DFT results

| Formula | Space group | System | Theory | Remark | Result |
|---|---|---|---|---|---|
| monoclinic YAl3N4 | Cm, no. 8 | Pd_Y center, alloy with an ordered atomic arrangement | DD-RSH-CAM | less sure for a partly filled d or f shell; a charge may not be stable | (2-/3-) CTL above the VBM 4.24 eV; (2-/3-) CTL below the CBM 0.02 eV |
| initially bare rutile GeO2(110), after replacing 8.4 O per nm² by S | - | 1.07 nm² cell | RPBE//r2SCAN+rVV10 | a rebuilt layer, which a real surface needn't reach; sensitive to the slab's thickness | vacuum potential energy step change from the unmodified surface, relative to the deep-slab potential 0.16 eV |
| AlCl3 adsorbed on Al/Sc-terminated Al3Sc(111) precovered with 2.5 Me-amd per nm² | - | 2.03 nm² cell, Me-amd: N,N'-dimethylacetamidinate | r2SCAN+rVV10//rev-vdW-DF2 | the same calculation in rev-vdW-DF2 missed its lab check on clean surfaces; the layer rearranges into a higher form than its reference, and a lower one may exist | adsorption energy E_ads (negative = bound) -2.02 eV |
| bare Al(111) surface | - | ordered monolayer of the amine C12H27N (R-NH2 → RNH2*, R = dodecyl), 4.15 molecules/nm², 2 per cell | rev-vdW-DF2 | not checked against measurements | surface work function prior to functionalisation 4.23 eV |
| amorphous multicomponent oxide with In, Ga and Zn cations in a mole ratio of 5:1:3 | - | O atom (bonded to 4 In; to 3 In and 1 Zn without the defect; 3.90 Å from the defect) at an O vacancy (charge +2; the missing O was bonded to 2 In and 2 Zn; nearest metals In at 2.1 Å, Zn at 2.4 Å, In at 2.5 Å, Zn at 2.7 Å and Zn at 2.9 Å) | LAK on r2SCAN geometries | such values missed their lab check; a learned potential made the glass; includes a lasting rearrangement of the glass | ¹⁷O quadrupole coupling constant (C_Q) 2.65 MHz |
| β-Si3N4(0001) with 6.0 Si-H and 6.0 NH per nm² | - | etch step (*N)2(*NH)SiH + HF(g) + NH3(g) → (*N)(*NH)SiHF + *NH + NH3(g) (HF breaking the Si-N back bond (to *N), with NH3 as the proton's relay), 1.50 nm² cell | r2SCAN+rVV10 | - | Δμ per cell along the outward normal (final minus initial surface, any gaseous product removed) -0.03 e Å |
| ZrSSe/ZrSe2 heterobilayer (top/bottom) in AbC/BaC stacking, upper layer S-Zr-Se bottom to top | - | stacking written from the bottom layer up, anion sites capitalized, lattice mismatch fully accommodated by strain | optB86b-vdW | not checked against measurements | VB edge position relative to E_vac on the upper side -5.712 eV; CB edge position vs. top vacuum level -5.408 eV |
| alpha-Al2O3 | R-3c, no. 167 | Rh_Al center, charge +2, spin 1, about C1 symmetry, nucleus: O with 1 Rh at 1.84 Å and 3 Al at 1.93 to 2.11 Å, 1.84 Å from the atom with the most spin | r2SCAN on HSE06 geometries | - | electric quadrupole interaction constant eQV_zz/h of O-17 -3.26 MHz; site spin magnetisation (Voronoi-cell integration) 0.293 electrons |
| cubic AlSb | F-43m, no. 216 | tellurium on the antimony sublattice at the Sb-core 90° Shockley partial dislocation, Burgers vector 1/6⟨112⟩, line along ⟨110⟩, glide plane (111), core structure: glide set, with the double-period reconstruction, one defect per 17.5 Å of line | DFT (r2SCAN) | this method missed its lab check in Si; the core shifts or is rebuilt, so it depends on the defects' spacing; includes the potential of a charged line, which depends on the cell | binding energy to the dislocation (positive = attractive) for a mid-gap Fermi level, charge state -2 at the core and +1 in the bulk 1.17 eV; Eb to the dislocation (q = +1, Eb > 0 attractive) -0.11 eV |
| slab of W(110) with preadsorbed O (0.50 ML, 2×1 pattern, threefold hollow positions) and 21.2 F atoms subsequently adsorbed per nm² | - | surface unit cell of 1.13 nm² | r2SCAN+rVV10 | a rebuilt layer, which a real surface needn't reach; from a provisional projection | ⟨ICOHP⟩ of F–W bonds, added F bound to 1 W -6.82 eV; ICOBI-derived mean bond order of F–W bonds formed by added F having 1 W in the first coordination shell 0.82 |
| amorphous ZrF4 (a-ZrF4) | - | ligand transfer F* + Si(CH3)4 → CH3* + SiF(CH3)3, which hands CH3 to a top Zr atom (originally bonded to 6 F), surface unit cell of 1.39 nm² | RPBE//r2SCAN+rVV10 | r2SCAN+rVV10 missed its lab check on barriers; one site of one small amorphous model | activation energy Ea, referenced to the adsorbed state 2.01 eV; energy of the transition state relative to the isolated reactants 2.35 eV; Ea,rev (from the adsorbed products) 1.43 eV; overall barrier including desorption (largest rise from any state to a later one) 2.35 eV |
| IrSi | Pnma | Ca migration by the vacancy mechanism, on Si's site, paired with a vacancy of Si, axes b < a < c | RPBE on r2SCAN geometries | not checked against measurements; the whole cell distorts, so it may depend on the cell's size; an upper bound; activation energies built on it missed their lab check | Em along [010] 1.98 eV; upper bound on Em for in-plane migration in (100) 2.60 eV; upper bound on the 3D migration barrier 2.60 eV; energy of the highest solute–vacancy exchange transition state above the lowest-energy solute–vacancy pair 0.71 eV |
| solid Ga(iPr-guan)2H | - | molecular crystal, sp. gr. P21/c, Z(primitive) = 4, assumed isotypic with the Al analogue | r2SCAN+rVV10//rev-vdW-DF2 | the same calculation in rev-vdW-DF2 missed its lab check on differences between like compounds | static-lattice sublimation energy 137.1 kJ mol⁻¹; Δ_subH at 298 K (approximated by static Δ_subE − 2RT) 132.1 kJ mol⁻¹ |
| amorphous In-Ga mixed oxide with a molar In-to-Ga ratio of 3:1 | - | O atom (bonded to 4 In; 3.17 Å from the defect) at interstitial H (charge +1; as a hydroxyl; nearest metals In at 2.7 Å, In at 2.7 Å, In at 2.8 Å, Ga at 3.1 Å and In at 3.5 Å) | HSE06 on r2SCAN geometries | such values missed their lab check; a learned potential made the glass; the sign means little, as η is near 1 | ¹⁷O quadrupole coupling constant (C_Q) 3.20 MHz |
| N at the Σ5 (210)[001] symmetric tilt grain boundary in fcc Au | - | one solute atom per 0.76 nm² | DFT (r2SCAN) | this method missed its lab check | segregation energy from interstitial solution in bulk gold to the energetically most favourable site (negative if bound) -0.59 eV |
| a single Zr adatom on Hf(0001) | - | - | transition-state theory on r2SCAN+rVV10 with PBEsol's prefactor | this method missed its lab check on barriers; the slab's magnetism may be an artefact; only a scale, as the barrier is under 3 kT | site-to-site jump frequency per path along the easiest direction at 25 °C 5.6e+11 s⁻¹; site-to-site jump frequency per path along the easiest direction at 100 °C 6.8e+11 s⁻¹; site-to-site jump frequency per path along the easiest direction at 250 °C 8.4e+11 s⁻¹; site-to-site jump frequency per path along the easiest direction at 400 °C 9.4e+11 s⁻¹ |